DFT results

At the r2SCAN+rVV10 level, a C atom (in C4H12N2Zr; bonded to 3 H and N; one of 4 alike) of the adsorbed product of the step O-H* + O-Zr(NMe2)3* → (O)2Zr(NMe2)2* + HNMe2 (earlier: Zr(NMe2)4 binds at O-H and loses NMe2 as HNMe2) on amorphous InGaZnO4 bearing 6.9 OH groups per square nanometer (adsorbate coverage of 0.86 per nm²) (remark: one small patch, and a learned potential made the glass; the surface is metastable, as it has a lower form; the product may have lower forms) shows a shortest C-H bond distance of 1.09 Å, a d_max(C–H) of 1.10 Å, a d_C-N of 1.45 Å and a height above the topmost non-hydrogen atom of the adsorbate-free surface of 1.5 Å. According to r2SCAN+rVV10, a C atom (in C3H9OSi; bonded to 2 H, O and C) of the adsorbed product of the step O-H* + SiHMe(OEt)2 → O-SiHMe(OEt)* + EtOH on amorphous SiO2 bearing 4.1 OH groups per square nanometer (adsorbate coverage of 0.69 per nm²) (remark: one small patch, and a learned potential made the glass; the surface is metastable, as it has a lower form; the product may have lower forms) has a shortest C-H bond distance of 1.09 Å, a d_max(C–H) of 1.10 Å, a d_C-O of 1.45 Å, a r(C-C) of 1.51 Å and a height above the topmost non-hydrogen atom of the adsorbate-free surface of -0.5 Å. According to r2SCAN+rVV10, a C atom (bonded to 3 H and N; one of 4 alike) of intact adsorbed SiMe2(NMe2)2 on F-terminated amorphous HfO2 (6.7 F nm⁻²) (adsorbate coverage of 0.84 per nm²) (remark: one small patch, and a learned potential made the glass; the surface is metastable, as it has a lower form) has a shortest C-H bond distance of 1.09 Å, a d_max(C–H) of 1.10 Å, a d_C-N of 1.50 Å and a height above the topmost non-hydrogen atom of the adsorbate-free surface of 0.4 Å. At the r2SCAN+rVV10 level, a C atom (bonded to 3 H and N; C-N 1.42 Å) of intact adsorbed Ta(NMe2)5 on hydroxylated monoclinic ZrO2(-111) surface (4.5 bridging OH/nm²) (adsorbate coverage of 0.75 per nm²) (remark: at best metastable, as a reacted form is lower; a bond of the surface opens) shows a shortest C-H bond distance of 1.10 Å, a d_max(C–H) of 1.12 Å and a height above the topmost non-hydrogen atom of the adsorbate-free surface of 1.2 Å. According to r2SCAN+rVV10, a C atom (bonded to 3 H and N; one of 3 alike) of intact adsorbed AlH3(NMe3) on Ru(0001) with 1 ML of H in fcc sites (adsorbate coverage of 0.99 per nm²) has a shortest C-H bond distance of 1.09 Å, a d_max(C–H) of 1.10 Å, a d_C-N of 1.48 Å and a height above the topmost non-hydrogen atom of the adsorbate-free surface of 4.7 Å. At the r2SCAN+rVV10 level, a C atom (in C2H6N; bonded to 3 H and N; one of 2 alike) of reacted ZrCp(NMe2)3 (split into C9H17FN2Zr (with F from the slab, on F) and C2H6N (on Si)) on F-terminated Si(100)-(2×1) (one F per dimer atom) (adsorbate coverage of 0.85 per nm²) (remark: other products may be lower) shows a shortest C-H bond distance of 1.09 Å, a d_max(C–H) of 1.10 Å, a d_C-N of 1.46 Å and a height above the topmost non-hydrogen atom of the adsorbate-free surface of 1.3 Å. According to r2SCAN+rVV10, a C atom (in C9H17HfN2; bonded to 3 H and N; 2.5 Å above the adsorbate-free surface's top heavy atom; one of 2 alike) of reacted HfCp(NMe2)3 (split into C9H17HfN2 (on Al and N) and C2H6N (on Al)) on pristine AlN (10-10) facet (adsorbate coverage of 0.59 per nm²) (remark: other products may be lower) has a shortest C-H bond distance of 1.08 Å, a d_max(C–H) of 1.10 Å and a d_C-N of 1.48 Å.